ordered Cd0.4Zn0.6O(100) surface (Pna21, #33) was studied in r2SCAN meta-GGA, where its surface energy equals 1.00 J m⁻².
Cs4O4Ti(112) surface (P42/nmc, #137) was studied in r2SCAN meta-GGA, where its surface energy equals 0.21 J m⁻².
Ag8Ba3Pt7(21-31) surface (P-62m, #189) was studied in r2SCAN meta-GGA, where its surface energy equals 1.13 J m⁻².
Within r2SCAN+rVV10, F4Rb2Sr(130) surface (Pbam, #55) (remark: perhaps lowered by a distortion) is found to have a surface energy of 0.41 J m⁻².
Within r2SCAN meta-GGA, Hf22MgN16O24U(10-1) surface (Pm, #6) (remark: may be polar) is found to have a surface energy of 1.36 J m⁻².
Be2NiPt(110) surface (Fm-3m, #225) (spin-unpolarized) was studied in r2SCAN meta-GGA, where its surface energy equals 2.11 J m⁻².
The (011) surface of Sr3NiCu2 (Pnma) (no spin) was studied in r2SCAN meta-GGA, where its surface energy equals 0.67 J m⁻².
The (01-18) surface of RbFe(CO3)(SeO3) (R3) was studied in r2SCAN+U+rVV10 (remark: perhaps lowered by a distortion), where its surface energy equals 0.48 J m⁻².